| formula | theory | remark | result |
|---|---|---|---|
| breakdown of CH3NH2 already adsorbed on ruthenium (10-15) into CH3* and NH2* | RPBE//rev-vdW-DF2 | - | activation barrier relative to the adsorbed reactant 1.86 eV; E_a,app (from the gas-phase reactant) 0.99 eV |
| the reaction Mo(CH2CHCH2)(CO)* → Mo(CH2CHCH2)* + CO* on Mo(321) | r2SCAN+rVV10//rev-vdW-DF2 | the same calculation in rev-vdW-DF2 missed its lab check; the saddle has no imaginary mode on a rigid slab | activation barrier relative to the adsorbed reactant 0.90 eV |